K1 Pr1 Te2 (space group #166) by r2SCAN+rVV10 -> lattice vibrational free energy at 50 K 17 meV atom⁻¹, lattice vibrational free energy at 100 K 9 meV atom⁻¹, lattice vibrational free energy at 200 K -20 meV atom⁻¹, lattice vibrational free energy at 298 K -62 meV atom⁻¹, lattice vibrational free energy at 600 K -235 meV atom⁻¹, lattice vibrational free energy at 1000 K -524 meV atom⁻¹